Calculated properties

bcc Sb / DFT-LDA (remark: doubtful: it includes the strain energy of another functional's geometry) / total energy with respect to the Pm-3m structure 156.9 meV per atom
MnFePdCo [P4mm] / GGA-PBEsol / average volume per atom 12.6 Å³ per atom
MgZnCl4, sheet / r2SCAN+D3(BJ) (remark: doubtful: it includes the strain energy of another functional's geometry) / ΔH_f -1.74 eV atom⁻¹
ordered Zr0.25Ti0.75Si0.75Ge0.25 [Pm] / PET-OMat-S (machine-learned potential) / bulk modulus K 138 GPa